{"compound": "rhombohedral FeIr4Si2", "space_group": "R-3m", "method": "LDA", "heat of formation [eV atom⁻¹]": -0.37}
{"compound": "Ga4Al2As3Sb3", "space_group": "P3m1", "system": "-1.5% biaxial strain in the (0001) plane", "method": "r2SCAN", "unit-cell edge length a [Å]": 4.121, "c lattice constant [Å]": 20.66, "density [g/cm3]": 5.042, "average nearest-neighbor distance ⟨dNN⟩ [Å]": 2.506, "shortest Ga–neighbor distance in the first coordination shell [Å]": 2.448, "longest Ga–X distance (X = first-shell neighbor) [Å]": 2.650}